Simulation summary

one Zr atom on free-standing monolayer h-BN with a four-atom hole (one N and its three neighbours) whose 6 rim atoms are replaced by O by r2SCAN+rVV10 (remark: not checked against measurements; the atom falls into the opening, which then holds it; a hop in from further out wasn't calculated; leaving the opening costs more) -> barrier to pass through the sheet from where it lands 0.00 eV
Ti(NH2)2⁺ formation from gas-phase TiCl(NH2)2 (e⁻ + TiCl(NH2)2 → Ti(NH2)2⁺ + Cl + 2e⁻) by ωB97M-V//ωB97X-D3(BJ) (remark: not checked against measurements) -> thermochemical threshold energy at 0 K 11.35 eV
SiH4 adsorbed on Mo(110) precovered with 3.6 Br per nm², 1.12 nm² cell by optB88-vdW//rev-vdW-DF2 (remark: the same calculation in rev-vdW-DF2 missed its lab check on clean surfaces; an adsorbed state may be short-lived; it may split as it lands) -> adsorption energy (negative if bound) -1.99 eV, change in adsorption energy from the clean surface (positive if weaker) 0.27 eV
free-standing θ-Al2O3(100) slab (C2/m) with 6 cation layers, 11.8 × 2.9 × 5.6 Å cell setting, 2×1 lateral supercell, uptake of 5 H2O per 33 Å² of each surface by one-shot HSE06 on r2SCAN+rVV10 orbitals and geometries (remark: not checked against measurements; some molecules are loosely bound and turn easily; sensitive to the arrangement of H) -> change in ionisation energy from the bare film (from the bulk band edge, mean of both faces) -2.28 eV
aqueous cleavage of the Si-Ge bond of Si(OSiH3)3-GeH3 (a cluster model of SiGe under its native oxide) by water, associative route in pure H₂O, 3 explicit waters in addition to the reactants by ωB97M-V/SMD//B3LYP-D4 (remark: this method missed its lab check; in ωB97M-V/SMD it lies below a neighboring minimum, so is no barrier from that side) -> Gibbs energy of the third transition state relative to the separated reactants (H transfer, 25 °C) 46.0 kJ/mol
W2C (tungsten hemicarbide) (space group P-31m), nickel replacing carbon (NiC), most stable of the symmetry-inequivalent sites by optB86b-vdW on r2SCAN geometries (remark: not checked against measurements) -> solution energy (against bulk Ni and diamond) 3.52 eV
amorphous indium-gallium oxide (1:5 In:Ga), Ga atom (bonded to 4 O; to 5 O without the defect; 2.26 Å from the defect) at an O vacancy (charge 0; the missing O was bonded to 3 Ga; nearest metals Ga at 1.5 Å, Ga at 1.6 Å, Ga at 2.3 Å, In at 3.1 Å and Ga at 3.4 Å) by LAK on r2SCAN geometries (remark: such values missed their lab check; a learned potential made the glass) -> quadrupole coupling C_Q of ⁷¹Ga 22.0 MHz
gas-phase silylation Co(tmeda)Cl2 + SiH4 → Co(tmeda)(SiH3)Cl + HCl, tmeda: tetramethylethylenediamine by transition-state theory with Eckart tunneling on PW6B95-D3(BJ)//ωB97X-D3(BJ) (remark: not checked against measurements) -> log10 of the rate constant in cm³ molecule⁻¹ s⁻¹ (100 °C, high-pressure limit) -34.5, log10 of the rate constant in cm³ molecule⁻¹ s⁻¹ (200 °C, high-pressure limit) -30.0, log10 of the rate constant in cm³ molecule⁻¹ s⁻¹ (300 °C, high-pressure limit) -27.0, log10 of the rate constant in cm³ molecule⁻¹ s⁻¹ (400 °C, high-pressure limit) -24.8
elementary step *AlF + *H → *Al + *HF over W(110) by RPBE//rev-vdW-DF2 (remark: the top lies below the separated reactants or products) -> activation barrier from the separately adsorbed reactants 2.46 eV
a-SiO2 surface with OH coverage of 4.1 nm⁻², etch step (*O)2SiF2 + HCOOH(g) → (*O)SiF2(OCHO) + *OH (HCOOH breaking the Si-O back bond; once the site has reacted with 1 HF), at the Si atom initially bonded to two F (1.57, 1.58 Å) and two O (1.60, 1.61 Å), 1.61 Å bond cleaved, 1.45 nm² surface cell by HSE06-D3(BJ)//r2SCAN+rVV10 (remark: not checked against measurements; one patch of a glass that a learned potential made; one site of one small amorphous model; the surface is metastable, as it has a lower form) -> adsorption energy before reaction (negative if bound) -0.68 eV, reaction energy (from the separated reactants to the product) 0.16 eV, reaction energy (from the separated reactants to the product, at the best site found) -0.25 eV
gas-phase dissociative electron attachment e⁻ + B(CH2Ph)Cl2 → B(CH2Ph)Cl + Cl⁻ by B2GP-PLYP-D3(BJ)//ωB97X-D3(BJ) (remark: not checked against measurements) -> thermochemical threshold energy at 0 K 1.65 eV
clean (0001) facet of Ru, RuO4 adsorbed on a full inhibitor layer of 3-hexyne (bound by hexyne → C6H9* + ½ H2; 3.2 per nm²), 1.57 nm² supercell by transition-state theory on r2SCAN+rVV10 (remark: not checked against measurements; the adsorbed precursor is ionized, so this holds only at about one per cell; with estimated vibrations) -> Arrhenius activation energy of molecular desorption (250 °C) 0.96 eV, log10 of the prefactor of molecular desorption in s⁻¹ (250 °C) 15.4, log10 of the rate constant of molecular desorption in s⁻¹ (150 °C) 4.0, log10 of the rate constant of molecular desorption in s⁻¹ (250 °C) 6.2, log10 of the rate constant of molecular desorption in s⁻¹ (350 °C) 7.6
anatase phase of TiO2, (101) layer biaxially strained by +1%, C2/m space group by r2SCAN+rVV10 (remark: not checked against measurements) -> share of O in the valence band edge 0.97, share of Ti in the conduction band edge 0.98
amorphous gallium-zinc oxide (1:2 Ga:Zn), Ga atom (neighbours O at 1.81, 1.86 and 1.87 Å; nearest metal Ga at 2.88 Å; 1.9 Å from the defect) at an O vacancy (charge +1; the missing O was bonded to 3 Ga; nearest metals Ga at 1.6 Å, Ga at 1.9 Å, Ga at 2.4 Å, Zn at 3.5 Å and Zn at 3.7 Å) by LAK on r2SCAN geometries (remark: not checked against measurements; a learned potential made the glass; the isotropic part lacks core polarization; this form is never the stable one in HSE06) -> isotropic ⁶⁹Ga hyperfine coupling 833 MHz, principal ⁶⁹Ga hyperfine value (smallest in size) 775 MHz, principal ⁶⁹Ga hyperfine value (middle in size) 779 MHz, principal ⁶⁹Ga hyperfine value (largest in size) 947 MHz
hexagonal boron nitride, carbon replacing boron (CB), at the measured lattice, charge +1, D3h symmetry, atom: the defect's C, with 3 N as neighbours by PBEsol -> single-atom (Einstein) wavenumber (stiffest axis, with all other atoms held) 1201 cm-1
wurtzite Al0.67Sc0.33N with Hf on 4.17% of the cation sites and C on 4.17% of the anion sites, zero pressure, one Al30Sc16Hf2C2N46 SQS, single-domain state by r2SCAN+rVV10 (remark: not checked against measurements) -> elastic constant C11 306 GPa, elastic constant C12 157 GPa, elastic constant C13 134 GPa, elastic constant C33 193 GPa, elastic constant C44 108 GPa
gaseous MoF5(NHtBu), name: (tert-butylamido)pentafluoromolybdenum by ωB97X-D3(BJ) -> zero-point energy 4.137 eV
gas-phase ion-pair formation e⁻ + WO2(OMe) → WO(OMe)⁺ + O⁻ + e⁻ by B2GP-PLYP-D3(BJ)//ωB97X-D3(BJ) (remark: not checked against measurements; a ground state's spin is unsure) -> thermochemical threshold energy at 0 K 13.61 eV
column-ordered Sc-substituted AlN (41.7% of cations, whole columns along c) in the layered hexagonal structure with the buckling fixed at zero, σ = 0, Al28Sc20N48 supercell by PBEsol -> lattice constant a 3.454 Å, lattice constant c 4.337 Å
reaction Ni(EtCp)2* → Ni(cyclo[C(CHCH3)CHCHCHCH])(EtCp)* + H* on Al/Ni-terminated NiAl(110) precovered with 12.2 Al per nm², surface cell area 1.64 nm² by r2SCAN+rVV10//rev-vdW-DF2 (remark: the same calculation in rev-vdW-DF2 missed its lab check on clean surfaces' barriers) -> activation barrier from the adsorbed reactant 1.04 eV, energy of the transition state relative to the gas-phase reactant -0.33 eV
Al(CH3CH(CH2)CH3)2F* decomposition to Al(CH3CH(CH2)CH3)F* and CH3CH(CH2)CH3* on the Al-terminated (110) surface of Al3Ti by harmonic transition-state theory on rev-vdW-DF2 (remark: this method missed its lab check on barriers) -> log10 of the forward rate constant in s⁻¹ (200 °C) 9.5, log10 of the forward rate constant in s⁻¹ (300 °C) 10.0, log10 of the forward rate constant in s⁻¹ (400 °C) 10.3, log10 of the backward rate constant in s⁻¹ (300 °C, per site at unit coverages) 8.5, log10 of the reaction probability per collision from the gas (300 °C) 0.0
a-Ta2O5 with a surface OH coverage of 4.7 per nm², reaction Ru(EtCp)2 → Ru(EtCp)* + EtCp* (Ru(EtCp)2 = bis(ethylcyclopentadienyl)ruthenium), 1.27 nm² supercell by r2SCAN+rVV10 (remark: one patch of a glass that a learned potential made; the slab has a lower form) -> length of the new Ru-O bond in the product 2.15 Å, length of the new C-Ta bond in the product 2.46 Å
unsupported (110) nanosheet comprising 8 cationic layers of orthorhombic Pca21-Hf0.5Zr0.5O2, polar axis: c, ordering: alternate Hf and Zr planes, adsorbate loading per face: 5 H2O per 37 Å² by r2SCAN+rVV10 (remark: the same calculation in HSE06 missed its lab check; some molecules are loosely bound and turn easily; sensitive to the arrangement of H; the k-mesh can miss a band edge) -> ionisation energy (from the bulk band edge, mean of both faces) 5.75 eV
AlN(0001), with NH2 on three in four of the top Al atoms and NH3 on the rest, reaction Hacac → C5H7O2* + H* (Hacac = acetylacetone (enol)), 1.00 nm² cell by rev-vdW-DF2//r2SCAN+rVV10 (remark: r2SCAN+rVV10 missed its lab check on barriers; from a constrained structure, not a true saddle; the polar slab has an unscreened field) -> activation barrier (from the adsorbed state) 0.61 eV, transition-state energy (relative to the separated reactants) 0.08 eV
a-InGaZnO (In:Ga:Zn = 1:3:2), Zn atom (bonded to 3 O and 1 H; to 3 O without the defect; 1.69 Å from the defect) at interstitial H (charge -1; as H on metal; nearest metals Zn at 1.7 Å, Zn at 1.7 Å, Zn at 2.4 Å, Zn at 3.1 Å and In at 3.1 Å) by r2SCAN (remark: such values missed their lab check; a learned potential made the glass; usually not the lowest form at this charge; the sign means little, as η is near 1) -> quadrupole coupling C_Q of ⁶⁷Zn -15.4 MHz, field-gradient asymmetry η 0.96
amorphous In-Ga-Zn oxide (In:Ga:Zn = 5:1:3), O atom (bonded to 2 In and 2 Zn; 3.28 Å from the defect) at interstitial H (charge -1; as a hydroxyl; nearest metals Zn at 2.5 Å, Zn at 2.6 Å, Zn at 2.6 Å, In at 2.9 Å and In at 2.9 Å) by r2SCAN (remark: such values missed their lab check; a learned potential made the glass; metals trap two of the electrons, and in HSE06 such forms are almost never as stable as charge +1; includes a lasting rearrangement of the glass; the sign means little, as η is near 1) -> quadrupole coupling C_Q of ¹⁷O -1.84 MHz, field-gradient asymmetry η 1
gas-phase reaction Zr(NEtMe)4 + NH3 → Zr(NH2)(NEtMe)3 + HNEtMe by PBE0-D3(BJ) -> magnitude of the transition state's imaginary frequency 1217 cm-1, N-H distance in the transition state (breaking bond) 1.282 Å, Zr-N distance in the transition state (breaking bond) 2.334 Å, N-H distance in the transition state (forming bond) 1.305 Å, Zr-N distance in the transition state (forming bond) 2.373 Å
hydrogenated amorphous silicon nitride (SiN:H) with 20% H (modelled as Si44N62H26), reaction Si-H + H2 → Si-H + H2 of one molecule with one Si-H bond, at one 1.47 Å bond picked as typical, with the attacked Si bonded to 1 H and 3 N, and the leaving H to 1 Si by PBE0-D3(BJ) on r2SCAN+rVV10 geometries (remark: not checked against measurements; the glass is a bond-switching model) -> energy of the molecule beside the bond before it reacts (relative to the free gas and the empty glass) -0.09 eV
gas-phase TS for protolytic formation of MoO2BrI from MoO2Br2 and HI with release of HBr, singlet-state reaction by ωB97X-D3(BJ) -> H-Br distance (forming bond) 1.79 Å, H-Br Mayer bond order (forming bond) 0.35
I in place of one Si atom 2.1 Å below the Sc-terminated ScSi(010) surface, axes c < a < b by r2SCAN+rVV10 on rescaled rev-vdW-DF2 geometries (remark: the same calculation in rev-vdW-DF2 missed its lab check on pure metals) -> substitution energy (I taken from gaseous HI minus ½ H2, Si returned to solid Si) 1.77 eV, segregation energy (from the like site 5.4 Å deep, negative if this site is favored) -0.44 eV
adsorbed Mo(NH3)F2 on β-phase Mo2N(001) with a mixed Mo–N termination by r2SCAN+rVV10//rev-vdW-DF2 (remark: the same calculation in rev-vdW-DF2 missed its lab check) -> formation energy (against Mo(s), HF(g), NH3(g) and H2(g)) -3.49 eV
decomposition SiI2CH2CHCH2* → SiICH2CHCH2* + I* over Ni-terminated δ-Ni2Si(100), indexed with b < a < c by rev-vdW-DF2 -> Si-I distance in the transition state (breaking bond) 3.19 Å, magnitude of the transition state's imaginary frequency (rigid slab) 13 cm-1, net Bader charge on the adsorbate in the transition state -0.06 e, zero-point correction to the forward barrier 0.00 eV